compound, space group, system, theory, remark, result
SrRh4P3, P4/mmm, "Se-on-P substitution (4-fold site), on 1 of 12 sublattice sites", PET-OMat-S (machine-learned potential), -, energy of substitution 0.81 eV
TaVPt14, P4/mmm, "neutral vacancy on the Pt sublattice (site 2 of 5), 32-atom supercell, referenced to the pure elements", optPBE-vdW, doubtful: it includes the strain energy of another functional's geometry, ΔEf 0.30 eV
TiS, P-6m2, "Mn substituting for Ti, 1 in 18", DFT (r2SCAN), -, electronic density of states near the Fermi level (within about 0.4 eV) 0.315 states/eV per atom; spin polarisation of the electronic states near the Fermi level 17.45 %; net μ_spin per cell 2.765 μ_B; largest on-site spin moment 3.830 μ_B
TaH2, Fm-3m, "(111) surface, 15.6 Å film", hybrid DFT (HSE06), -, electronic density of states near the Fermi level (within about 0.2 eV) 0.311 states/eV per atom
RuNi2Cu2Al5, -, "(110) surface slab, film thickness ~8 Å, plane indexed on the ordered lattice, In replacing the outermost Al atoms", DFT (r2SCAN), -, electronic density of states near the Fermi level (within about 0.2 eV) 0.471 states/eV per atom
InGa3N3As, Cm, -, DFT (r2SCAN), -, electronic density of states near the Fermi level (within about 0.2 eV) 0.050 states/eV per atom
SrAg9Zn3, C2/m, -, r2SCAN+D4, -, electronic density of states near the Fermi level (within about 0.4 eV) 0.319 states/eV per atom
Sc2InAl3N6, Pmm2, "Hg-on-Al substitution (site 3 of 3), on 1 of 12 sublattice sites", DFT (r2SCAN), -, computed E_LUMO − E_HOMO 0.281 eV
Zr4Se3Te5, Pm, -, rev-vdW-DF2, -, electronic density of states near the Fermi level (within about 0.4 eV) 0.303 states/eV per atom
In8Te2Se3S3, Pm, -, HSE06+D3(BJ), -, computed largest gap near EF 1.272 eV; computed E_LUMO − E_HOMO 1.272 eV
WPt14Pd, P4/mmm, "neutral W antisite on the Pt site (site 2 of 5), 32-atom host supercell", r2SCAN+SOC, -, electronic density of states near the Fermi level (within about 0.4 eV) 1.024 states/eV per atom
Sr5Ta2Sb2O15, P3m1, -, DFT (LDA), doubtful: it includes the strain energy of another functional's geometry, ΔH_mix relative to Sr5Ta4O15 (P-3m1) and Sr5Sb4O15 (P-3m1) -15.07 meV atom⁻¹